Computed values

Q: What does GGA-PBEsol give for the band of the bend of OH bonded to Mg and Si (one mode per cell) at the reacting site after the step O-SiMe3* + MgCp2 → O-Mg(C5H5)* + Si(C5H5)Me3 (earlier: SiMe3(NMe2) binds at O-H and loses NMe2 as HNMe2) on Q³ α-cristobalite SiO2(101) surface (4.9 SiOH nm⁻²) (1.6 nm² surface cell) (remark: not checked against measurements; the product may have lower forms)?
A: The per-cell infrared absorption intensity for light polarized normal to the surface is 84 km/mol.

Task: estimate the r2SCAN+rVV10 result for the band of the umbrella of SiH3 bonded to Ge (one mode per cell) at the reacting site after the step SiH3CH3(g) → SiH3* + CH3* (at the two atoms of one dimer (bare Si and bare Ge)) on Si(001)-(2×1) surface terminated with hydrogen except at the reaction site (2.4 nm² surface cell) (remark: not checked against measurements; the product may have lower forms).
Answer: per-cell infrared absorption intensity for light polarized normal to the surface 130 km/mol